## BiF2Cl [Cmcm], (001) facet, 14.3 Å film
HSEsol results
electron affinity χ: 4.49 eV

## intermetallic RbMgBi [P4/nmm]
OFR2 results
V/N: 34.7 Å3/atom

## Pt6Ni5P [Immm], (001) surface, 11.5 Å film
HSE12s results
average DOS within approximately ±0.2 eV of the Fermi level: 0.301 states/eV per atom
spin polarization P close to the Fermi level: -11.92 %
maximum local spin moment: 1.683 μB

## Cd2ZnS3 [Cc]
r²SCANh results
computed E_gap: 2.41 eV